First-principles data

[PET-OMAD-S (machine-learned potential)] monoclinic AsBa₂GeN (space group P2₁/m), neutral H interstitial, 40-atom cell, from the pure elements: formation energy = -0.28 eV
[PBEsol] rhombohedral AsIRa₂ (space group R3̄m), neutral native I interstitial, 28-atom cell, from the pure elements: formation energy = -0.27 eV
[LDA] CdZn7S6Se2 (space group P3m1), neutral Li interstitial, 48-atom cell, from the pure elements (remark: doubtful: it includes the strain energy of another functional's geometry): formation energy = 0.33 eV
[MACE-MPA-0 (machine-learned potential)] tetragonal PtRh (space group I4₁/amd), neutral Pt-on-Rh antisite, 32-atom cell, Pt-rich: formation energy = 0.00 eV
[LDA] orthorhombic AsBiSr (space group Cmcm), neutral Bi vacancy, 30-atom cell, from the pure elements (remark: doubtful: it includes the strain energy of another functional's geometry): formation energy = 0.97 eV
[LDA] hexagonal AsRhSr (space group P6₃/mmc), neutral As vacancy, 24-atom cell, from the pure elements (remark: doubtful: it includes the strain energy of another functional's geometry): formation energy = 3.35 eV
[TM] rhombohedral La₂PTe (space group R3m), neutral native Te interstitial, 28-atom cell, from the pure elements (remark: doubtful: it includes the strain energy of another functional's geometry): formation energy = 0.64 eV
[PBEsol] rhombohedral AuBi₄Pd₂ (space group R3̄m), neutral Pd-on-Au antisite, 28-atom cell, from the pure elements: formation energy = -0.27 eV
[PBEsol] hexagonal CoNi₇ (space group P6̄m2), neutral C interstitial, 24-atom cell, Ni-rich: formation energy = 0.74 eV
[MACE-MPA-0 (machine-learned potential)] cubic Ba₂MgO₆Pt (space group Fm3̄m), neutral Ba vacancy, 30-atom cell, from the pure elements: formation energy = 8.15 eV
[r²SCAN] hexagonal CoSc₆Te₂ (space group P6̄2m), neutral native Co interstitial, 27-atom cell, from the pure elements: formation energy = 0.50 eV
[r²SCAN+SOC] Nb5Mn (space group P4/mmm), neutral Mn vacancy, 24-atom cell, Nb-rich (remark: doubtful: it includes the strain energy of another functional's geometry): formation energy = 2.31 eV